According to PBEsol, the (112̄0) SrCuAs surface (P6̄m2) (4.2 Å thin film) has a specific surface energy of 0.9 J/m².

At the AK13 level, S_O (4-fold site) in Zr₃SiO₈ (I4̄2m) (substituted fraction x = 1/32) shows a theoretical largest gap near EF of 3.852 eV and a theoretical energy separation between the highest filled and lowest empty states of 3.852 eV.

At the r²SCAN level, a vanadium substitutional on chromium in Sc₂CrC₂ (C2/m) (substituted fraction x = 1/6) shows an a of 10.24 angstrom, a unit cell dimension b of 4.697 angstrom, a c-axis lattice parameter of 6.245 angstrom, a mean dopant–neighbour distance over the 3 closest atoms of 1.952 angstrom and a volumetric strain based on volume per atom of 0.661 %.

At the r²SCAN level, a two-dimensional structure of SnSSe (P2/m) (1L nanosheet) shows a VBM depth below vacuum of 6.5 eV.

According to PBEsol, the (112̄0) SrNiGe₂ surface (R3̄m) (6.0 Å thin film) (remark: doubtful) has an average DOS within approximately ±0.2 eV of the Fermi level of 0.598 states/eV per atom.

At the HSE06 level, the (100) PdAu₂Sn₆ surface (C2/m) (10.1 Å thin film) (remark: doubtful: it includes the strain energy of another functional's geometry) shows a specific surface energy of 0.6 J/m².

According to PBEsol, V_La⁰ (6-fold site) in La₈As₃P₃N (R3̄m) (30-atom simulation cell) has an average DOS within approximately ±0.4 eV of the Fermi level of 0.490 states/eV per atom.

According to HSEsol, the (110) surface of Y2AgSe (Cmcm) (7.8 Å film) has a work function φ of 2.9 eV.